Computed values

crystal & system & functional & remark & result \\
\hline
Si–N bond cleavage by HF together with H$_3$O⁺ in the silicon nitride cluster model Si(NH$_2$)$_3$-NHSiH$_3$ in aqueous solution & 3 further explicit waters, etchant at 1 mol/L, its parts already together, an alternative to the lowest path found, associative path & r2SCAN-D4/SMD//B3LYP-D4 & this method missed its lab check; ωB97M-V's Si-N barriers are far below those from measured etch rates & Gibbs energy barrier at 25 °C (largest rise from the reactants or any minimum reached first) 59.6 kJ/mol \\
aqueous Ge–Ge hydrolysis of the germanium model cluster GeH(GeH$_3$)F–GeH$_3$ & 3 further explicit waters, in pure water, associative path & LC-ωPBE-D3(BJ)/SMD//B3LYP-D4 & this method missed its lab check; ωB97M-V's barriers for Ge and SiGe are far above those from measured etch rates & Gibbs energy barrier at 25 °C (largest rise from the reactants or any minimum reached first) 152.0 kJ/mol; log10 of the Eyring rate per bond in s⁻¹ (25 °C, in pure water) -13.8 \\
Si–C bond cleavage in the SiC or SiCO cluster model Si(CH$_2$SiH$_3$)$_2$(OH)-CH$_2$SiH$_3$ by HF in aqueous solution & 3 further explicit waters, etchant at 1 mol/L, an alternative to the lowest path found, associative path & ωB97M-V/C-PCM//B3LYP-D4 & this method missed its lab check & Gibbs energy barrier at 25 °C (largest rise from the reactants or any minimum reached first) 171.5 kJ/mol \\
Si–Si scission by aqueous HF/CH3COOH in Si(SiH$_3$)(OH)$_2$-SiH$_3$ (Si cluster model) & 3 further explicit waters, etchant at 1 mol/L, its parts already together, an alternative to the lowest path found, associative path & LC-ωPBE-D3(BJ)/SMD//B3LYP-D4 & this method missed its lab check & Gibbs energy barrier at 25 °C (largest rise from the reactants or any minimum reached first) 94.1 kJ/mol \\
the aqueous cleavage of the Si-O bond of SiF3-OSi(OH)F2 (a cluster model of SiO2) by water & 3 further explicit waters, in pure water, associative path & r2SCAN-D4/SMD//B3LYP-D4 & this method missed its lab check & Gibbs energy barrier at 25 °C (largest rise from the reactants or any minimum reached first) 25.7 kJ/mol; log10 of the Eyring rate per bond in s⁻¹ (25 °C, in pure water) 8.3 \\
aqueous etch step in which HF breaks the Si-N bond of SiF$_2$-NH in silicon nitride modeled as the ring cluster SiF$_2$NH(SiH$_2$NH)$_2$ & 3 further explicit waters, etchant at 1 mol/L, an alternative to the lowest path found, associative path & r2SCAN-D4/SMD//B3LYP-D4 & this method missed its lab check; ωB97M-V's Si-N barriers are far below those from measured etch rates & Gibbs energy barrier at 25 °C (largest rise from the reactants or any minimum reached first) 52.7 kJ/mol \\
HF$_2$⁻-mediated Si–O bond scission in the SiO$_2$ model cluster SiF$_3$-OSi(OH)$_3$ in water & 3 further explicit waters, etchant at 1 mol/L, associative path & DLPNO-CCSD(T)/CBS//B3LYP-D4 plus ωB97M-V/SMD solvation & this method missed its lab check & Gibbs energy barrier at 25 °C (largest rise from the reactants or any minimum reached first) 27.4 kJ/mol; log10 of the Eyring rate per bond in s⁻¹ (25 °C, 1 mol/L of etchant) 8.0 \\
the aqueous cleavage of the Si-O bond of Si(OH)3-OH by water (helped by H3PO4) & 3 further explicit waters, etchant at 1 mol/L, associative path & ωB97M-V/SMD//B3LYP-D4 & this method missed its lab check & Gibbs energy barrier at 25 °C (largest rise from the reactants or any minimum reached first) 78.7 kJ/mol; log10 of the Eyring rate per bond in s⁻¹ (25 °C, 1 mol/L of etchant) -1.0; log10 of the second-order Eyring rate constant per bond in L mol⁻¹ s⁻¹ (25 °C, dilute limit) -1.0 \\
H$_3$PO$_4$-facilitated splitting of the Si–N linkage of Si(NH$_2$)$_2$(OH)-NH$_2$ (a molecular model of silicon nitride) by water in aqueous media & 3 further explicit waters, etchant at 1 mol/L, a second alternative to the lowest path found, associative path & r2SCAN-D4/SMD//B3LYP-D4 & this method missed its lab check; ωB97M-V's Si-N barriers are far below those from measured etch rates & Gibbs energy barrier at 25 °C (largest rise from the reactants or any minimum reached first) 35.0 kJ/mol \\
Ta–O bond cleavage in TaO(OH)$_2$-OTaO(OH)$_2$ (Ta$_2$O$_5$ cluster model) by HF$_2$⁻ and NH$_4$⁺ in aqueous solution & 3 further explicit waters, etchant at 1 mol/L, its parts already together, a path on which the metal first binds the new group & ωB97M-V/C-PCM//B3LYP-D4 & this method missed its lab check; rough, as its top isn't a saddle; the metal has fewer neighbors than in many solids, so may react far more easily than its film; the metal may hold too few waters; ωB97M-V's barriers on metals are below measured ones; forms with a further bridge, which can be much lower, were left out & Gibbs energy barrier at 25 °C (largest rise from the reactants or any minimum reached first) 78.8 kJ/mol; log10 of the Eyring rate per bond in s⁻¹ (25 °C, 1 mol/L of preassociated etchant) -1.0 \\
aqueous cleavage of the Si-N bond of Si(NHSiH3)3-NH2 (a cluster model of silicon nitride) by water (helped by acetic acid) & 3 further explicit waters, etchant at 1 mol/L, an alternative to the lowest path found, associative path & ωB97M-V/SMD//B3LYP-D4 & this method missed its lab check; ωB97M-V's Si-N barriers are far below those from measured etch rates & Gibbs energy barrier at 25 °C (largest rise from the reactants or any minimum reached first) 41.4 kJ/mol \\
splitting of SiH$_2$(OH)-Si(SiH$_3$)(GeH$_3$)$_2$ (a cluster standing in for SiGe) at its Si-Si bond by HF in water & 3 further explicit waters, etchant at 1 mol/L, associative path & ωB97M-V/C-PCM//B3LYP-D4 & this method missed its lab check & Gibbs energy barrier at 25 °C (largest rise from the reactants or any minimum reached first) 67.9 kJ/mol; log10 of the Eyring rate per bond in s⁻¹ (25 °C, 1 mol/L of etchant) 0.9 \\
silicon nitride wet-etch step in which aqueous H$_3$O⁺ breaks the Si-N bond of the model cluster Si(OH)$_3$-NH$_2$ by acid hydrolysis & 2 further explicit waters, etchant at 1 mol/L, associative path & LC-ωPBE-D3(BJ)/SMD//B3LYP-D4 & this method missed its lab check; ωB97M-V's Si-N barriers are far below those from measured etch rates & Gibbs energy barrier at 25 °C (largest rise from the reactants or any minimum reached first) 36.6 kJ/mol; log10 of the Eyring rate per bond in s⁻¹ (25 °C, 1 mol/L of etchant) 6.4 \\
Si-O bond breaking by HCl(aq) in SiO$_2$ modeled as a Si(OSiH$_3$)F$_2$-OSiH$_3$ cluster & 3 further explicit waters, etchant at 1 mol/L, its parts already together, an alternative to the lowest path found, direct path with no adduct & LC-ωPBE-D3(BJ)/SMD//B3LYP-D4 & this method missed its lab check & Gibbs energy barrier at 25 °C (largest rise from the reactants or any minimum reached first) 93.3 kJ/mol \\
the aqueous cleavage of the Hf-N bond of Hf(OH)3-NH2 (a cluster model of the oxidised surface of a nitride of Hf) by water & 3 further explicit waters, in pure water, hydrolysis & r2SCAN-D4/SMD//B3LYP-D4 & this method missed its lab check; the metal has fewer neighbors than in many solids, so may react far more easily than its film; the metal may hold too few waters; ωB97M-V's barriers on metals are below measured ones & Gibbs energy barrier at 25 °C (largest rise from the reactants or any minimum reached first) 51.3 kJ/mol; log10 of the Eyring rate per bond in s⁻¹ (25 °C, in pure water) 3.8 \\
HF$_2$⁻ attack in aqueous solution that breaks the Si–Si bond of SiF$_2$-Si on a (100)-type edge of a ten-atom silicon cage passivated with hydrogen & 3 further explicit waters, etchant at 1 mol/L, associative path & ωB97M-V/C-PCM//B3LYP-D4 & this method missed its lab check; rough, as its top isn't a saddle & Gibbs energy barrier at 25 °C (largest rise from the reactants or any minimum reached first) 42.0 kJ/mol; log10 of the Eyring rate per bond in s⁻¹ (25 °C, 1 mol/L of etchant) 5.4 \\
aqueous Si(CH$_3$)$_2$(NH$_2$)-NHSiH$_3$ + F⁻ reaction (Si–N cleavage, SiCN cluster model) & 3 further explicit waters, etchant at 1 mol/L, associative path & ωB97M-V/C-PCM//B3LYP-D4 & this method missed its lab check; ωB97M-V's Si-N barriers are far below those from measured etch rates & Gibbs energy barrier at 25 °C (largest rise from the reactants or any minimum reached first) 98.8 kJ/mol; log10 of the Eyring rate per bond in s⁻¹ (25 °C, 1 mol/L of etchant) -4.5 \\
the aqueous cleavage of the Si-H bond of Si(OH)3-H by OH⁻ & 3 further explicit waters, etchant at 1 mol/L, an alternative to the lowest path found, associative path & LC-ωPBE-D3(BJ)/SMD//B3LYP-D4 & this method missed its lab check & Gibbs energy barrier at 25 °C (largest rise from the reactants or any minimum reached first) 52.6 kJ/mol \\
Si–C scission (cluster: Si(OH)$_3$-CH$_3$, model for: low-k OSG, etchant: aq. HF$_2$⁻) & 3 further explicit waters, etchant at 1 mol/L, associative path & DLPNO-CCSD(T)/CBS//B3LYP-D4 plus ωB97M-V/SMD solvation & this method missed its lab check; B3LYP-D4 and ωB97M-V disagree, so the saddle may be misplaced & Gibbs energy barrier at 25 °C (largest rise from the reactants or any minimum reached first) 155.6 kJ/mol; log10 of the Eyring rate per bond in s⁻¹ (25 °C, 1 mol/L of etchant) -14.5 \\
the aqueous cleavage of the Ga-Sb bond of GaCl2(H2O)-SbH2 (a cluster model of GaSb) by water & 3 further explicit waters, in pure water, hydrolysis & r2SCAN-D4/SMD//B3LYP-D4 & this method missed its lab check; the metal has fewer neighbors than in many solids, so may react far more easily than its film; the metal may hold too few waters; ωB97M-V's barriers on metals are below measured ones & Gibbs energy barrier at 25 °C (largest rise from the reactants or any minimum reached first) 86.2 kJ/mol; log10 of the Eyring rate per bond in s⁻¹ (25 °C, in pure water) -2.3 \\
the aqueous cleavage of the Si-H bond of SiH(SiH3)2-H (a cluster model of silicon) by OH⁻ & no further explicit waters, etchant at 1 mol/L, associative path & ωB97M-V/SMD//B3LYP-D4 & this method missed its lab check; with so few waters the separated reactants lie too high, so the etchant seems too reactive & Gibbs energy barrier at 25 °C (largest rise from the reactants or any minimum reached first) 40.6 kJ/mol; log10 of the Eyring rate per bond in s⁻¹ (25 °C, 1 mol/L of etchant) 5.7 \\
the aqueous cleavage of the Si-O bond of Si(OH)-O at a bridgehead of the cage Si(OSiH2O)3SiH (a cluster model of SiO2) by F⁻ & 3 further explicit waters, etchant at 1 mol/L, associative path & ωB97M-V/SMD//B3LYP-D4 & this method missed its lab check & Gibbs energy barrier at 25 °C (largest rise from the reactants or any minimum reached first) 55.8 kJ/mol; log10 of the Eyring rate per bond in s⁻¹ (25 °C, 1 mol/L of etchant) 3.0; log10 of the second-order Eyring rate constant per bond in L mol⁻¹ s⁻¹ (25 °C, dilute limit) 3.0 \\
Si–F bond cleavage in Si(OH)F$_2$-F by H2O in aqueous solution & 3 further explicit waters, in pure water, associative path & ωB97M-V/SMD//B3LYP-D4 & this method missed its lab check & Gibbs energy barrier at 25 °C (largest rise from the reactants or any minimum reached first) 32.3 kJ/mol; log10 of the Eyring rate per bond in s⁻¹ (25 °C, in pure water) 7.1 \\
the aqueous cleavage of the Ge-Ge bond of Ge(OH)3-GeH3 (a cluster model of germanium) by water & 3 further explicit waters, in pure water, associative path & ωB97M-V/SMD//B3LYP-D4 & this method missed its lab check; ωB97M-V's barriers for Ge and SiGe are far above those from measured etch rates & Gibbs energy barrier at 25 °C (largest rise from the reactants or any minimum reached first) 160.3 kJ/mol; log10 of the Eyring rate per bond in s⁻¹ (25 °C, in pure water) -15.3 \\
the aqueous cleavage of the Si-Si bond of SiH(SiH3)(OH)-SiH3 (a cluster model of silicon) by acid hydrolysis with H3O⁺ & 3 further explicit waters, etchant at 1 mol/L, an alternative to the lowest path found, direct path with no adduct & DLPNO-CCSD(T)/CBS//B3LYP-D4 plus ωB97M-V/SMD solvation & this method missed its lab check; probably too high, as the hydronium must stay beside the bond & Gibbs energy barrier at 25 °C (largest rise from the reactants or any minimum reached first) 168.8 kJ/mol \\
Si-Si bond scission by OH⁻(aq) across the SiH-Si dimer of the H-passivated Si9 cage cut from Si(100) to model silicon & 3 further explicit waters, etchant at 1 mol/L, an alternative to the lowest path found, direct path with no adduct & ωB97M-V/SMD//B3LYP-D4 & this method missed its lab check & Gibbs energy barrier at 25 °C (largest rise from the reactants or any minimum reached first) 58.2 kJ/mol \\
Si–O scission (cluster: Si(CH$_3$)(OH)$_2$-OSiH$_3$, model for: low-k OSG, etchant: aq. OH⁻) & 3 further explicit waters, etchant at 1 mol/L, associative path & DLPNO-CCSD(T)/CBS//B3LYP-D4 plus ωB97M-V/SMD solvation & this method missed its lab check & Gibbs energy barrier at 25 °C (largest rise from the reactants or any minimum reached first) 66.7 kJ/mol; log10 of the Eyring rate per bond in s⁻¹ (25 °C, 1 mol/L of etchant) 1.1 \\
OH⁻-mediated Si–O bond scission in the SiO$_2$ model cluster Si(OSiH$_3$)(OH)F-OSiH$_3$ in water & 3 further explicit waters, etchant at 1 mol/L, an alternative to the lowest path found, associative path & ωB97M-V/C-PCM//B3LYP-D4 & this method missed its lab check & Gibbs energy barrier at 25 °C (largest rise from the reactants or any minimum reached first) 58.1 kJ/mol \\
GeH$_2$(OH)-GeH$_3$ + HO$_2$⁻ reaction (aqueous Ge-Ge oxidation, cluster model of Ge) & 3 further explicit waters, etchant at 1 mol/L, an alternative to the lowest path found, multistep oxidation & ωB97M-V/C-PCM//B3LYP-D4 & this method missed its lab check; rough, as a constrained structure stands in for a saddle; ωB97M-V's barriers for Ge and SiGe are far above those from measured etch rates & Gibbs energy barrier at 25 °C (largest rise from the reactants or any minimum reached first) 77.3 kJ/mol \\
Si–N bond scission in aqueous Si(NH$_2$)$_3$-NHCH$_3$, a molecular model of SiCN, by H2O with the aid of H$_3$PO$_4$ & 3 further explicit waters, etchant at 1 mol/L, an alternative to the lowest path found, associative path & ωB97M-V/C-PCM//B3LYP-D4 & this method missed its lab check; ωB97M-V's Si-N barriers are far below those from measured etch rates & Gibbs energy barrier at 25 °C (largest rise from the reactants or any minimum reached first) 53.2 kJ/mol \\
In-As bond breaking by HF(aq) in InAs modeled as an In(OH)$_2$(H$_2$O)-AsH$_2$ cluster & 3 further explicit waters, etchant at 1 mol/L, an alternative to the lowest path found, a path on which the metal first binds the new group & r2SCAN-D4/SMD//B3LYP-D4 & this method missed its lab check; the metal has fewer neighbors than in many solids, so may react far more easily than its film; the metal may hold too few waters; ωB97M-V's barriers on metals are below measured ones & Gibbs energy barrier at 25 °C (largest rise from the reactants or any minimum reached first) 92.1 kJ/mol \\
wet chemical oxidation of the Si-Si bond of Si(SiH$_3$)$_3$-SiH$_3$ (Si cluster model) with aqueous H$_2$O$_2$ & 3 further explicit waters, etchant at 1 mol/L, multistep oxidation & ωB97M-V/SMD//B3LYP-D4 & this method missed its lab check & Gibbs energy barrier at 25 °C (largest rise from the reactants or any minimum reached first) 128.5 kJ/mol; log10 of the Eyring rate per bond in s⁻¹ (25 °C, 1 mol/L of etchant) -9.7; log10 of the second-order Eyring rate constant per bond in L mol⁻¹ s⁻¹ (25 °C, dilute limit) -9.7 \\